- H at an interstitial site in amorphous In-Ga-Zn oxide (In:Ga:Zn = 4:1:1 at. ratio), Δμ = 0 relative to ½H2, E_F = CBM, sample 1 with 174 atoms: HSE06 (relaxed in HSE06) (remark: a learned potential made the glass; not checked against measurements) formation energy at the most stable site (charge +1) -1.61 eV, formation energy at the most stable site (charge -1, counting only the hydride at -1) 1.03 eV
- H at an interstitial site in amorphous InGaZnO4 formed by cooling at 270 K/ps, Δμ = 0 relative to ½H2, E_F = CBM, sample 6 with 168 atoms: HISS (remark: a learned potential made the glass; not checked against measurements; includes a lasting rearrangement of the glass) formation energy at the most stable site (charge -1, as a hydroxyl beside two trapped electrons) -0.81 eV
- V_O defect in amorphous Ga-Zn oxide, Ga/Zn = 1/2, Δμ = 0 relative to ½O2, E_F = CBM, sample 3 with 156 atoms: r2SCAN meta-GGA (remark: a learned potential made the glass; not checked against measurements) formation energy at the most stable site (charge +2) 3.08 eV, formation energy at the most stable site (charge 0) 2.83 eV
- interstitial H in amorphous In-Zn oxide (In:Zn = 2:1), 168-atom sample no. 8, Fermi level at the conduction band minimum, against ½H2: HSE06 (relaxed in HSE06) (remark: a learned potential made the glass; not checked against measurements) formation energy at the most stable site (charge -1, counting only the hydride at -1) 1.07 eV, formation energy at the most stable site (charge -1, as a hydroxyl beside two trapped electrons) 0.37 eV
- H at an interstitial site in amorphous In-Ga-Zn oxide (In:Ga:Zn = 2:3:1 at. ratio), Δμ = 0 relative to ½H2, E_F = CBM, sample 1 with 174 atoms: HSE06 hybrid DFT (remark: a learned potential made the glass; not checked against measurements; includes a lasting rearrangement of the glass) formation energy at the most stable site (charge -1, as a hydroxyl beside two trapped electrons) 0.48 eV
- H at an interstitial site in amorphous In-Ga-Zn oxide (In:Ga:Zn = 1:3:6 at. ratio), mean across samples, E_F at CBM, reservoir ½H2: HSE06 hybrid DFT (remark: a learned potential made the glass; not checked against measurements) formation energy at the most stable site (charge +1) -0.76 eV, formation energy at the most stable site (charge -1, counting only the hydride at -1) 0.25 eV
- an O vacancy in amorphous In-Zn oxide (In:Zn = 1:2), 156-atom sample no. 2, Fermi level at the conduction band minimum, against ½O2: r2SCAN meta-GGA (remark: a learned potential made the glass; not checked against measurements; corrected for the glass's own relaxation) formation energy at the most stable site (charge +2) 1.31 eV, formation energy at the most stable site (charge 0) 2.60 eV
- hydrogen interstitial defect in a-In-Zn-O, In/Zn = 5/1, Δμ = 0 relative to ½H2, E_F = CBM, sample 4 with 174 atoms: HISS (remark: a learned potential made the glass; not checked against measurements; the trap may ionise in a larger cell; includes a lasting rearrangement of the glass) formation energy at the most stable site (charge -1, as a hydroxyl beside two trapped electrons) -0.38 eV